Simulation summary

1. B-Nb2O5 (C2/c), interstitial N: HSE06 (remark: this charge state isn't settled) distance from the N atom to its nearest neighbour, O (charge +3) 1.25 Å, distance from the N atom to its nearest neighbour, O (charge 0) 1.27 Å, distance from the N atom to its nearest neighbour, O (charge -1) 1.29 Å, distance from the N atom to its nearest neighbour, Nb (charge -3) 2.10 Å